DFT results

With r2SCAN meta-GGA, we obtain for YbPd2Si in #62 a mean Bader basin volume (Yb) of 15.1 Å³, a mean Bader basin volume (Pd) of 19.9 Å³ and a mean Bader basin volume (Si) of 14.5 Å³.
With r2SCAN meta-GGA, we obtain for GdSnGe in #63 a mean Bader basin volume (Gd) of 18.9 Å³, a mean Bader basin volume (Sn) of 28.6 Å³ and a mean Bader basin volume (Ge) of 25.7 Å³.
Calculations on Rb3Ac2PuTe6 in #12 with r2SCAN+rVV10 yield a mean Bader basin volume (Rb) of 30.4 Å³, a mean Bader basin volume (Ac) of 27.8 Å³, a mean Bader basin volume (Pu) of 24.1 Å³ and a mean Bader basin volume (Te) of 54.5 Å³.
Calculations on Cu2HgGeTeSe3 in #8 with r2SCAN+rVV10 yield a mean Bader basin volume (Cu) of 15.6 Å³, a mean Bader basin volume (Hg) of 26.6 Å³, a mean Bader basin volume (Ge) of 17.8 Å³, a mean Bader basin volume (Te) of 33.7 Å³ and a mean Bader basin volume (Se) of 28.0 Å³.
With r2SCAN+rVV10, we obtain for Tl3YAc2Te6 in #12 a mean Bader basin volume (Tl) of 33.2 Å³, a mean Bader basin volume (Y) of 17.1 Å³, a mean Bader basin volume (Ac) of 27.5 Å³ and a mean Bader basin volume (Te) of 47.1 Å³.
With r2SCAN meta-GGA, we obtain for ScRhGe in #46 a mean Bader basin volume (Sc) of 10.6 Å³, a mean Bader basin volume (Rh) of 19.7 Å³ and a mean Bader basin volume (Ge) of 18.7 Å³.
With r2SCAN meta-GGA, we obtain for Ag7Zn2Ga3 in #10 a mean Bader basin volume (Ag) of 17.8 Å³, a mean Bader basin volume (Zn) of 14.7 Å³ and a mean Bader basin volume (Ga) of 16.1 Å³.
With r2SCAN meta-GGA, we obtain for CaYPd2Si4 in Amm2 a mean Bader basin volume (Ca) of 13.2 Å³, a mean Bader basin volume (Y) of 15.5 Å³, a mean Bader basin volume (Pd) of 21.5 Å³ and a mean Bader basin volume (Si) of 18.5 Å³.